DFT results

At the TASK on r2SCAN geometries level, InGaZnO4 (R3m) with Hf on 25% of the Ga sites (3.1×10²¹ cm⁻³) (crystal with Ga and Zn in separate layers, periodic array of neutral dopants, at the undoped r2SCAN lattice, no spin-orbit coupling) (remark: not checked against measurements) shows a Fermi energy measured from the bottom of the conduction band in the dopant-free host with as many added electrons and a uniform neutralizing background of 1.933 eV. At the TASK on r2SCAN geometries level, GaN (space group P6_3mc) doped with 6.1×10²⁰ cm⁻³ of S replacing 1.39% of the N atoms (periodic charge-neutral doping, pristine r2SCAN lattice constants, SOC not included) (remark: not checked against measurements) shows a Fermi energy measured from the bottom of the conduction band in the dopant-free host with as many added electrons and a uniform neutralizing background of 0.947 eV. According to HSE06 on r2SCAN geometries, beta-Ga2O3 (C2/m) containing 3.2×10²¹ bromine atoms per cubic centimeter in place of 5.56% of its oxygen atoms (periodic array of neutral dopants, site beside 3 Ga (1 of them tetrahedral), at the undoped r2SCAN lattice, no spin-orbit coupling) (remark: not checked against measurements; forms that distort the whole host were lower) has an E_F − E_CBM of 1.877 eV. At the HSE06 on r2SCAN geometries level, SiC (polytype 3C, space group F-43m, dopant N, C-site dopant occupancy 6.25%, concentration 3.0×10²¹ cm⁻³) (periodic charge-neutral doping, pristine r2SCAN lattice constants, SOC not included) (remark: not checked against measurements) shows a Fermi energy measured from the bottom of the conduction band for rigid filling of the undoped host bands with as many electrons of 0.983 eV and a rigid-band DOS at E_F of the host at the same n-type carrier concentration of 5.4e+21 per eV per cm³.